First-principles data

PET-OMAD-S (machine-learned potential) predicts that V2Ta3Nb2C7 in R3m has an E_f of -0.6 eV per atom.
SevenNet-0 (machine-learned potential) gives V6WPd in I4/mmm an E_f of -0.1 eV per atom.
DFT (PBEsol) gives Ta6GaSi in P-6m2 an E_f of -0.1 eV per atom.
r2SCAN meta-GGA predicts that Ge2SiC2 in C2/m has an E_f of 0.7 eV per atom.
r2SCAN meta-GGA predicts that Mn3Hg3S4Te2 in P3m1 has an E_f of -0.5 eV per atom.
PBEsol+D3(BJ) predicts that CsRbHgTe in P-43m (remark: doubtful: it includes the strain energy of another functional's geometry) has an E_f of -0.7 eV per atom.
optPBE-vdW predicts that AuAgSi4P4 in P2/c (remark: doubtful: it includes the strain energy of another functional's geometry) has an E_f of 0.2 eV per atom.
PET-MAD-S 1.6+D3(BJ) (machine-learned potential) gives SnHg2ZnTe4 in P-4m2 an E_f of -0.2 eV per atom.
r²SCAN+rVV10 gives V3Re2Al in P4/mmm an E_f of -0.4 eV per atom.
r2SCAN meta-GGA predicts that AuAlO2 in Pna21 has an E_f of -1.9 eV per atom.
rVV10 gives AtBr2F in Cmc21 an E_f of -0.8 eV per atom.
WC gives HfPtCuIn in F-43m (remark: doubtful: it includes the strain energy of another functional's geometry) an E_f of -0.6 eV per atom.